Within HSE06, the Sb–vacancy pair (E center) in diamond-cubic Ge (at the measured lattice, charge -1, spin 1, about C3v symmetry, nucleus: Ge with 4 Ge at 2.45 to 2.48 Å, 4.26 Å from the atom with the most spin, mean of 6 alike) (remark: the ground state is unsure; probably depends on the cell's size; the isotropic part lacks core polarization) is found to have an isotropic ⁷³Ge hyperfine constant of -2.96 MHz and a b(⁷³Ge) (hyperfine tensor with A∥ = a + 2b) of -1.11 MHz.
A substitutional Tc impurity at the Ge site in rutile GeO$_2$ (charge +1, spin 1, about C2h symmetry, nucleus: Ge with 6 O at 1.87 to 1.95 Å, 3.48 Å from the atom with the most spin, mean of 2 alike) was studied in r²SCAN on HSE06 geometries (remark: the ground state is unsure; the isotropic part lacks core polarization), where its isotropic ⁷³Ge hyperfine constant equals -3.15 MHz and its b(⁷³Ge) (hyperfine tensor with A∥ = a + 2b) equals -0.21 MHz.
Within DD-PBE0 on HSE06 geometries, a H interstitial neighboring a substitutional Ga impurity at the Si site in zinc-blende SiGe (F$\bar{4}$3m, cubic) (an ordered alloy, charge -1, spin 1/2, about Cs symmetry, nucleus: Ge with 4 Si at 2.39 to 2.40 Å, 5.8 Å from the atom with the most spin, mean of 2 alike) (remark: this charge is never the stable one; probably depends on the cell's size; the isotropic part lacks core polarization) is found to have an isotropic ⁷³Ge hyperfine constant of -18.0 MHz and a b(⁷³Ge) (hyperfine tensor with A∥ = a + 2b) of -0.22 MHz.